Within DFT-HSE06, La replacing Hf next to Al replacing Hf in monoclinic HfO<sub>2</sub> (P2<sub>1</sub>/c) (charge -1, spin 1/2, about C1 symmetry, nucleus: O with 3 Hf at 2.05 to 2.12 Å, 4.76 Å from the atom with the most spin) (remark: this charge is never the stable one) is found to have a smallest-magnitude principal value of the ¹⁷O hyperfine tensor of -1.60 MHz, a ¹⁷O HFC principal value A<sub>ii</sub> (second largest in magnitude) of -1.73 MHz, a ¹⁷O principal hyperfine coupling constant (largest in magnitude) of -11.5 MHz and an A<sub>iso</sub>^core(¹⁷O) of 2.53 MHz.

Ga replacing Mg next to B replacing Mg in rock-salt MgO (charge +1, spin 1/2, about Cs symmetry, nucleus: O with 6 Mg at 2.09 to 2.12 Å, 2.99 Å from the atom with the most spin) was studied in DFT-HSE06 (remark: this charge is never the stable one), where its smallest-magnitude principal value of the ¹⁷O hyperfine tensor equals -7.23 MHz, its ¹⁷O HFC principal value A<sub>ii</sub> (second largest in magnitude) equals -7.23 MHz, its ¹⁷O principal hyperfine coupling constant (largest in magnitude) equals -8.30 MHz and its A<sub>iso</sub>^core(¹⁷O) equals -0.15 MHz.

Within DFT-HSE06, Cr replacing Al in alpha-Al<sub>2</sub>O<sub>3</sub> (charge +1, spin 1, about C1 symmetry, nucleus: O with 1 Cr at 1.84 Å and 3 Al at 1.89 to 2.04 Å, 1.84 Å from the atom with the most spin) is found to have a smallest-magnitude principal value of the ¹⁷O hyperfine tensor of -3.61 MHz, a ¹⁷O HFC principal value A<sub>ii</sub> (second largest in magnitude) of 5.33 MHz, a ¹⁷O principal hyperfine coupling constant (largest in magnitude) of 7.82 MHz and an A<sub>iso</sub>^core(¹⁷O) of -0.58 MHz.

Within DFT-HSE06, Ca replacing Zr next to C replacing O in monoclinic ZrO<sub>2</sub> (charge -1, spin 1/2, on the O site with 3 Zr at a mean 2.09 Å, about C1 symmetry, nucleus: O with 3 Zr at 2.04 to 2.16 Å, 2.74 Å from the atom with the most spin) is found to have a smallest-magnitude principal value of the ¹⁷O hyperfine tensor of -4.20 MHz, a ¹⁷O HFC principal value A<sub>ii</sub> (second largest in magnitude) of -4.61 MHz, a ¹⁷O principal hyperfine coupling constant (largest in magnitude) of -15.8 MHz and an A<sub>iso</sub>^core(¹⁷O) of 2.88 MHz.

Within DFT-HSE06, Bi replacing Si in α-quartz SiO<sub>2</sub> (charge 0, spin 1/2, about C1 symmetry, nucleus: O with 1 Si at 1.61 Å and 1 Bi at 2.02 Å, 3.38 Å from the atom with the most spin) is found to have a smallest-magnitude principal value of the ¹⁷O hyperfine tensor of -31.7 MHz, a ¹⁷O HFC principal value A<sub>ii</sub> (second largest in magnitude) of -31.8 MHz, a ¹⁷O principal hyperfine coupling constant (largest in magnitude) of -87.5 MHz and an A<sub>iso</sub>^core(¹⁷O) of 14.4 MHz.